formula; case; functional; remark; result
unsupported (111) nanosheet comprising 5 cationic layers of orthorhombic Pca21-Hf0.5Zr0.5O2; peroxide-forming O adatoms at a coverage of 4 per 45 Å² on each side, polar axis along [001], Hf and Zr on alternating planes; one-shot HSE06 on r2SCAN+rVV10 orbitals and geometries; "this method missed its lab check; the k-mesh can miss a band edge"; "ionisation energy (from the bulk band edge, polarization's positive face) 8.22 eV; ionisation energy (from the bulk band edge, polarization's negative face) 9.33 eV"
a free-standing (110) film of 3 cation layers cut from monoclinic (P21/c) HfO2; bare; one-shot HSE06 on r2SCAN+rVV10 orbitals and geometries; "not checked against measurements; it may have no barrier to the lower form; only metastable; the k-mesh can miss a band edge"; "ionisation energy (face with the higher vacuum level) 6.27 eV; ionisation energy (face with the lower vacuum level) 6.16 eV; electron affinity (face with the higher vacuum level) 1.77 eV; electron affinity (face with the lower vacuum level) 1.66 eV; calculated band gap (counting any surface states) 4.5 eV"
substrate-free ZrO2 film 8 cation layers thick, cut parallel to the (-101) plane of the monoclinic P21/c crystal; 3 added O (peroxo) per side per 35 Å² cell; one-shot HSE06 on r2SCAN+rVV10 orbitals and geometries; "this method missed its lab check; the k-mesh can miss a band edge"; ionisation energy (from the bulk band edge, mean of both faces) 9.08 eV
unsupported (0001) slab of corundum-type α-Al2O3 (space group R-3c) containing 8 cation layers; NH3 adsorbed on both surfaces at 1 per 20 Å² each, indexed to lattice parameters 4.8, 4.8 and 13.0 Å; r2SCAN+rVV10; "not checked against measurements; sensitive to the arrangement of H; the k-mesh can miss a band edge"; ionisation energy (mean of both faces) 2.78 eV
free-standing (0001) film of 5 cation layers cut from layered hexagonal (P63/mmc) GaN; indices based on a 3.3 × 3.3 × 4.7 Å unit cell, bare surfaces; one-shot HSE06 on r2SCAN+rVV10 orbitals and geometries; "not checked against measurements; the k-mesh can miss a band edge"; "ionisation energy (mean of both faces) 5.85 eV; electron affinity (mean of both faces) 2.95 eV; calculated band gap (counting any surface states) 2.9 eV"
unsupported ultrathin film of rutile-phase TiO2 (P42/mnm) consisting of 4 cation planes parallel to (110); 1:1 replacement of oxygen by NH, 2 per side in a 38 Å² (2×1) cell; r2SCAN+rVV10; "not checked against measurements; sensitive to the arrangement of H; the k-mesh can miss a band edge"; "ionisation energy (mean of both faces) 5.86 eV; electron affinity (mean of both faces) 3.64 eV; calculated band gap (counting any surface states) 2.2 eV"
a free-standing (-111) film of 6 cation layers cut from monoclinic (P21/c) HfO2; bare, doped with 2 Gd for Hf and 1 O vacancy per 44 Å² cell, dopants in the second cation layer; r2SCAN+rVV10; "not checked against measurements; the k-mesh can miss a band edge; 4f levels left out"; "ionisation energy (face near the dopants) 6.34 eV; ionisation energy (far face) 6.35 eV; electron affinity (face near the dopants) 2.55 eV; electron affinity (far face) 2.56 eV; calculated band gap (counting any surface states) 3.8 eV"
freestanding ZnO thin film with (0001) orientation and 4 cation layers derived from the wurtzite structure (P63mc); bare, faces named by its polarization as cut; one-shot HSE06 on r2SCAN+rVV10 orbitals and geometries; "not checked against measurements; the film left that phase as it relaxed, and what it became depends on the search; the k-mesh can miss a band edge"; "ionisation energy (polarization's positive face) 6.44 eV; ionisation energy (polarization's negative face) 6.45 eV; electron affinity (polarization's positive face) 3.34 eV; electron affinity (polarization's negative face) 3.34 eV; calculated band gap (counting any surface states) 3.1 eV"